Computed values

Task: estimate the HSE06 result for a $\mathrm{Ba_{Ga}}$ center in gallium monoarsenide (GaAs) (remark: not converged with the cell's size; spin-orbit coupling matters here, and is left out; not checked against measurements).
Answer: (0/+) charge transition level above the VBM 0.30 eV and donor ionization energy (0/+) 1.06 eV